First-principles data

r2SCAN predicts that Hf3CN2 (I4/mmm) has a resistivity at 300 K of 13 μΩ cm. EV93 predicts that cadmium monosulfide (P6₃mc) (at 3 GPa) has a theoretical smallest direct gap of 2.018 eV. Experiment gives CdS (sphalerite, F-43m) at ambient pressure a band gap of 2.42 eV (298 K). PBEsol+D3(BJ) gives Zn₂Mg₂S₃Te (Cmmm) a density of states within about 0.2 eV of the Fermi level of 0.107 states/eV per atom. r2SCAN+SOC gives the Pt-Ag compound PtAg₃ (C2/m) a formation energy of 0.0 eV per atom. r2SCAN gives InGaAl₂N₄ (indium gallium aluminum nitride) (Amm2) a density of 5.148 g/cm³, a mean distance to the nearest neighbour of 1.928 Å, a lattice constant a of 3.220 Å, a lattice constant b of 6.458 Å, a lattice constant c of 9.137 Å and a mean distance from the N site to its 4 nearest neighbours of 1.979 Å. HSE06 predicts that InAlAsBi (Pmmn) has a theoretical band gap of 0.0 eV. rev-vdW-DF2 gives the Ta-Ti-W compound TaTiW₃ (I4mm) (remark: doubtful: it includes the strain energy of another functional's geometry) a formation energy of 0.0 eV per atom. HSE06 gives the Ta-W compound Ta₅W (P3̄m1) a lowest optical phonon at the zone centre (negative if imaginary) of 105.6 cm⁻¹. TASK gives B3N2As (R32) a theoretical smallest direct gap of 2.382 eV. optPBE-vdW predicts that the Hf-Mn-Ir compound Hf₂Mn₃Ir (R3̄m) (-1% biaxial strain in the (11-20) plane) (remark: not the ground state; doubtful) has an energy relative to the unstrained cell of 3.196 meV/atom and a mean in-plane stress, positive in tension of -3.413 GPa. HSE06+D3 gives ZrS₂Br₂ (C2/m) (+2% biaxial strain in the (001) plane) a lowest optical phonon at the zone centre (negative if imaginary) of 54.64 cm⁻¹. r2SCAN gives the Cr-Co compound CrCo₃ (Pm3̄m) a formation energy of 0.3 eV per atom. PBEsol predicts that Ag₂YGaSe₄ (silver yttrium gallium selenide) (I4̄) has an elastic constant C33 of 73.36 GPa, an elastic constant C44 of 7.87 GPa, a Poisson's ratio (Hill average) of 0.430, a longitudinal speed of sound in a polycrystal of 3.499 km/s, a transverse speed of sound in a polycrystal of 1.229 km/s and an elastic Debye temperature of 139.2 K. DD-r2SCANH predicts that CdN₆ (cadmium nitride) (C2) (+2.4% uniaxial strain along [100], other dimensions held) has a theoretical band gap of 4.9 eV. PBEsol gives HgCdZn2Se4 (Pmm2) a volume of 25 Å³ per atom. MS0 predicts that the Ir-Ag-Cu-Ga compound IrAgCuGa (F4̄3m) has a density of states within about 0.2 eV of the Fermi level of 0.359 states/eV per atom and a mean Fermi velocity of 7.492 10⁵ m/s. r2SCAN+D3(BJ)+SOC predicts that InGa₅N₆ (indium gallium nitride) (P3m1) has a formation energy of -0.6 eV per atom. HSE12s gives HfMo₂N (hafnium molybdenum nitride) (P4/nmm) a volume of 14 Å³ per atom. PET-OMat-S (machine-learned potential) gives the Hf-Zr-Cu compound HfZrCu (P4/mmm) a bulk modulus of 108 GPa. HSE06 predicts that CsNaHgF6 (P312) has a volume of 21 Å³ per atom. r2SCAN gives RaLi₂SiSe₄ (I4̄2m) (remark: without LO-TO splitting) a highest zone-center phonon frequency of 411 cm⁻¹. r2SCAN predicts that BaZnSi₃ (barium zinc silicide) (I4mm) (on the lattice of BaZnAl3) (remark: doubtful) has a Drude plasma energy (along c) of 1.908 eV and a resistivity times mean free path, ρλ (along c) of 75.84 10⁻¹⁶ Ω m². MS1 gives AlGe₂Sb (I4̄2d) a volume of 27 Å³ per atom. r2SCAN predicts that YSc2In2N5 (R-3m) has a lowest optical phonon at the zone centre (negative if imaginary) of 81.37 cm⁻¹, a mean lattice thermal conductivity at 300 K of 9.700 W/(m K), a lattice thermal conductivity across the c axis at 300 K of 11.20 W/(m K), a lattice thermal conductivity along the c axis at 300 K of 6.698 W/(m K) and a mean lattice thermal conductivity at 300 K with a single isotope of each element of 9.708 W/(m K). PBEsol gives SbAsO4 (I41md) (on the lattice of RuAsO4) a theoretical smallest direct gap of 1.743 eV. LDA gives V3AuCu (I4mm) a volume of 13 Å³ per atom. vdW-DF-cx predicts that Y2N (R-3m) has a density of states within about 0.2 eV of the Fermi level of 1.045 states/eV per atom. rVV10 gives Hf₃S₄Te₂ (C2/m) (+1% biaxial strain in the (100) plane) a longest distance from Hf to its first shell of neighbours of 2.888 Å and a strain normal to the (100) plane of -1.029 %. r2SCAN gives 2H-barium nickel trioxide (+0.75% biaxial strain in the (10-10) plane) an energy relative to the unstrained cell of 1.033 meV/atom and a mean in-plane stress, positive in tension of 1.656 GPa. HSE06 gives YPd2Al (P63/mmc) (at 6 GPa) (remark: without LO-TO splitting) a highest zone-center phonon frequency of 305 cm⁻¹. HISS gives InYGe₂O₇ (C2) (-2% biaxial strain in the (001) plane) a theoretical band gap of 6.0 eV. r2SCAN+rVV10 gives the Sr-Au-Sn compound SrAuSn (P6₃/mmc) a formation energy of -0.8 eV per atom.